NaAlNBr (R3m, no. 160) was studied in MACE-MPA-0 (machine-learned potential) (remark: doubtful: it includes the strain energy of another functional's geometry), where its formation energy from the elements equals -0.25 eV per atom.
Within PBEsol, GaAlO3 (R32, no. 155) (biaxial ε_∥ = +1%, (0001) plane) is found to have an a of 4.943 Å, a c-axis length of 13.15 Å, a density of 5.183 g/cm3, a mean nearest-neighbor separation of 1.908 Å, a shortest Al nearest-neighbour distance of 1.884 Å and a longest Al bond length in the first coordination shell of 1.989 Å.
Ru4Ge3Pb (R3) was studied in PET-OMat-S (machine-learned potential), where its bulk modulus B_0 equals 151 GPa.
Within PBE, Mn2NiSSe2 (P3m1) is found to have a net magnetic moment μ of 1.29 μ_B/atom.